First-principles data

- ordered Ge0.25Si0.75 (P3m1), Mg_Si defect (site 5 of 9), substituted fraction x = 1/27: r2SCAN ΔE_sub 2.2 eV
- (11-20) AlBAsSb surface (R3m), 7.8 Å thick layer: WC calculated lowest direct bandgap 0.479 eV